Simulation summary

amorphous La58Hf33Al9 oxide was studied in DFT (r2SCAN) (remark: a learned potential made the glass), where its zero-frequency dielectric constant equals 22.522.

a-Si0.58Ca0.23B0.12Al0.07O1.68 was studied in r²SCAN+rVV10 (remark: a learned potential made the glass), where its gravimetric density equals 2.535 g/cm3, its tensile modulus equals 67.652 GPa, its average cation coordination number equals 4.409, its mean nearest-neighbour bond distance equals 1.866 Å and its formation energy E_f equals -3.039 eV/atom.

Within r²SCAN+rVV10, a-B0.68Y0.17Si0.15O1.57 (remark: a learned potential made the glass) is found to have a mean Born effective charge of boron of 2.30 e, a mean Born effective charge of oxygen of -1.69 e, a mean Born effective charge of silicon of 3.27 e and a mean Born effective charge of yttrium of 3.64 e.

The C_{O} defect in a-O-Sr-Ti (20 at.% Sr and 20 at.% Ti, balance O) (mean of the individual site values) was studied in hybrid DFT (HSE06) (remark: this method failed its lab check; a learned potential made the glass), where its effective U for charge state +1 equals 0.32 eV, its effective U for charge state 0 equals 0.36 eV and its effective U for charge state -1 equals -0.35 eV.

amorphous Ni0.67Si0.33 alloy was studied in DFT (r2SCAN) (remark: a learned potential made the glass; this method failed its lab check), where its κ_e + κ_L at 100 K equals 2.36 W/mK, its κ_e + κ_L at 150 K equals 3.38 W/mK, its κ_e + κ_L at 200 K equals 4.34 W/mK, its κ_e + κ_L at 250 K equals 5.27 W/mK, its κ_e + κ_L at 400 K equals 8.00 W/mK and its κ_e + κ_L at 500 K equals 9.79 W/mK.

a-Se0.57Ge0.28As0.15 was studied in DFT (r2SCAN) (remark: a learned potential made the glass), where its zero-frequency dielectric constant equals 10.300.

The Os_{Si} defect in a-O-Si-N (36.4 at.% Si and 18.2 at.% N, balance O) was studied in hybrid DFT (HSE06) (remark: this method missed its lab check in oxides; a learned potential made the glass; HSE06 spreads holes too much in silica; often inside a band), where its standard deviation over sites of the vertical charge transition level above the VBM, charge +1 to +2 equals 0.08 eV and its standard deviation over sites of the vertical charge transition level above the VBM, charge -1 to -2 equals 0.48 eV.

amorphous Co62P24Si14 was studied in DFT (r2SCAN) (remark: a learned potential made the glass), where its gravimetric density equals 7.203 g/cm3, its average atomic coordination equals 11.43, its mean nearest-neighbour bond distance equals 2.467 Å and its formation energy E_f equals -0.255 eV/atom.